Q: What does DFT (PBEsol) give for the band of the bend of OH bonded to two Al (the 2nd highest in wavenumber of 3 such; 2 modes per cell) at the reacting site before the step O-H* + Si(nPr)Cl3 → O-Si(nPr)Cl2* + HCl on hydroxyl-covered (0001) face of alpha-Al₂O₃ with 15.3 bridged OH groups/nm² (1.4 nm² supercell) (remark: not checked against measurements; less sure, as it couples to atoms that were held)?
A: The infrared intensity (per cell, field normal to the surface) is 6.0 km/mol.

Q: What does r2SCAN meta-GGA give for Al on one Ru site paired with Cl displaced from the center of a second, vacant Ru site in Ru (space group No. 194) (separated by 2.88 Å, their lattice sites by 2.71 Å, 1 host atom adjacent to both, 3 Ru around Cl, 96-site supercell)?
A: The shortest Cl-Ru distance is 2.30 Å and the displacement of Cl off the lattice site is 0.54 Å.